DFT results

Compound & System & Theory & Remark & Result \\
\hline
amorphous SiO2 surface with OSiMe3 and OH coverages of 2.1 and 2.1 nm⁻², respectively & etch step (*O)3Si(OH) + HF(g) + HF(g) → (*O)2SiF(OH) + *OH + HF(g) (HF breaking the Si-O back bond, with a second HF as the proton's relay), at the Si atom initially coordinated to four O atoms at 1.60, 1.61, 1.62 and 1.65 Å, breaking the 1.60 Å bond, 1.45 nm² supercell & r2SCAN+rVV10 & not checked against measurements; a better way to the gas may need less; one patch of a glass that a learned potential made; one site of one small amorphous model & desorption energy E_des of the volatile product 0.48 eV \\
otherwise clean GaAs(111)B-2×2 & reaction C(CH3)3* → H* + CH2C(CH3)2(g) (β-hydride elimination; the group's β H atom goes to the As atom that bore the alkyl) at two atoms of one trimer (As-C(CH3)3 and bare As), 1.66 nm² supercell & RPBE//r2SCAN+rVV10 & not checked against measurements; other bonds change too & desorption energy of the gas-phase product -0.20 eV \\
AlN(10-10), with one F on each top Al and one H on each top N & etch step *Al + *NH2 + HCl(g) → *Al-Cl + NH3(g) (HCl turning NH2 into NH3; once the site has reacted with 1 HCl), 0.93 nm² cell & RPBE//r2SCAN+rVV10 & not checked against measurements; includes a rearrangement after desorption; includes the relief of any strain from the step before & desorption energy E_des of the volatile product -0.75 eV \\
H-terminated Si(001)-(2×1) under −1.5% biaxial strain & reaction H* + H* → H2(g) (recombinative desorption; both atoms leave one Si atom) with both atoms from the first of two neighbouring top atoms that aren't dimerised (SiH-H and SiH-H), 2.29 nm² supercell & rev-vdW-DF2//r2SCAN+rVV10 & not checked against measurements; includes a rearrangement after desorption & desorption energy of the gas-phase product -0.25 eV \\
β-Si3N4(0001) with 6.0 NH2 and 6.0 NH per nm² & reaction N-H* + N-B(NH2)2* → (N)2B(NH2)* + NH3 (condensation; following N-H* + BCl3 → N-BCl2* + HCl and then N-BCl2* + NH3 → N-BCl(NH2)* + HCl and then N-BCl(NH2)* + NH3 → N-B(NH2)2* + HCl; the grafted B is bonded to one NH of the surface), 1.50 nm² cell & rev-vdW-DF2//r2SCAN+rVV10 & not checked against measurements; includes a rearrangement after desorption & E_des of the gas-phase product -0.13 eV \\
bare zinc-blende ZnS(110) & etch step *SH + *SH → *S + H2S(g) (H2S forming from SH and a neighbouring SH; once the site has reacted with 2 HBr), 1.22 nm² cell & rev-vdW-DF2//r2SCAN+rVV10 & not checked against measurements; a better way to the gas may need less & desorption energy of the volatile product 0.93 eV \\